{"compound": "FeSbO4", "space_group": "F222", "method": "DFT (r2SCAN)", "net magnetic moment [μB per atom]": 0.00}
{"compound": "WRhCo2", "space_group": "P4/mmm", "system": "lattice fixed to that of TaRhCo2", "method": "DFT (PBE)", "net magnetic moment [μB per atom]": 0.19}
{"compound": "TlFeGeO4", "space_group": "P213", "method": "PBE+U", "net magnetic moment [μB per atom]": 0.00}
{"compound": "NiAs-type MnSb", "space_group": "P63/mmc", "measured": "saturation moment per atom = 1.8 μB (NiAs type)", "method": "AM05", "net magnetic moment [μB per atom]": 1.43}
{"compound": "ScBi2FeO6", "space_group": "R3", "system": "under biaxial strain of +1% in the (0001) plane, other dimensions fixed", "method": "PBE+U", "net magnetic moment [μB per atom]": 0.50}
{"compound": "CaLaNi2O6", "space_group": "Fm-3m", "method": "DFT (r2SCAN)", "net magnetic moment [μB per atom]": 0.09}
{"compound": "Hf3VO8", "space_group": "Cmmm", "method": "DFT (PBE)", "net magnetic moment [μB per atom]": 0.08}
{"compound": "VZrS4", "space_group": "P2/m", "method": "DFT (PBE)", "net magnetic moment [μB per atom]": 0.17}